Compound & Case & Method & Remark & Ga 2p binding energy relative to the average for gallium in the defect-free film [eV] \\
\hline
low-density amorphous structure of InGaZnO$_4$ at 5.53 grams per cubic centimetre & Ga atom (with a share of the trapped electrons; neighbours O at 1.86, 1.88 and 2.03 Å; nearest metal Zn at 2.42 Å; 1.43 Å from the defect) at an O vacancy (charge 0; the missing O was bonded to 1 Ga and 2 Zn; nearest metals Ga at 1.4 Å, Zn at 1.8 Å, Ga at 2.9 Å, Zn at 3.1 Å and Ga at 3.8 Å) & LAK ΔSCF on r2SCAN geometries & not checked against measurements; a learned potential made the glass & -0.80 \\
amorphous Ga2O3 & Ga atom (neighbours O at 1.82, 1.83, 1.88 and 1.96 Å; nearest metal Ga at 3.16 Å; 2.49 Å from the defect) at interstitial H (charge +1; as a hydroxyl; nearest metals Ga at 2.5 Å, Ga at 2.7 Å, Ga at 2.8 Å, Ga at 2.8 Å and Ga at 2.8 Å) & LAK ΔSCF on r2SCAN geometries & not checked against measurements; a learned potential made the glass; without the cell's charged background, about 0.2 eV higher per unit of positive charge & 0.51 \\